- rhombohedral H6 Pd1 Pt1 (space group #148): HSE06 hybrid DFT lowest optical-branch frequency at the BZ center (negative for an imaginary mode) 148.7 1/cm
- orthorhombic Al1 As4 In4 P1 (space group #44), uniaxial strain ∥ [100]: +2%: DFT (PBEsol) lowest optical-branch frequency at the BZ center (negative for an imaginary mode) 44.45 1/cm
- tetragonal InSb (indium antimonide) (space group #129): vdW-DF3-opt1 lowest optical-branch frequency at the BZ center (negative for an imaginary mode) 50.10 1/cm
- cubic Ag1 Mg1 Pd1 Zn1 (space group #216): MACE-MPA-0 (machine-learned potential) lowest optical-branch frequency at the BZ center (negative for an imaginary mode) 95.72 1/cm
- tetragonal Al3 Ba1 Mg1 (space group #119), uniaxially strained by +2% along [100], zero transverse strain: HSE06 hybrid DFT lowest optical-branch frequency at the BZ center (negative for an imaginary mode) 107.3 1/cm
- orthorhombic Ca4 S1 Se3 (space group #65), (001)-plane biaxial strain: -3.6%: DFT (PBEsol) lowest optical-branch frequency at the BZ center (negative for an imaginary mode) 80.64 1/cm, mean clamped-ion dielectric constant 5.871, n_∞ (orientational average) 2.423
- CaAu2AlS4 (space group I-42m): SevenNet-0 (machine-learned potential) lowest optical-branch frequency at the BZ center (negative for an imaginary mode) -56.55 1/cm
- tetragonal Ca1 Ge1 N1 (space group #129), uniaxial strain ∥ [001]: +2%: r2SCAN meta-GGA lowest optical-branch frequency at the BZ center (negative for an imaginary mode) 126.5 1/cm